DFT-r2SCAN run on Mn2TiGe (Fm-3m) finished: largest local moment = 3.16 μB, saturation magnetisation μ_0M_s = 1.00 T, magnitude of the spin polarization at the Fermi level = 15 %
DFT-r2SCAN run on cubic Rh2NiAl (Fm-3m, No. 225) finished: largest local moment = 1.13 μB, saturation magnetisation μ_0M_s = 0.47 T, magnitude of the spin polarization at the Fermi level = 82 %, energy advantage of parallel spin alignment over the best alternative arrangement = 103 meV per magnetic atom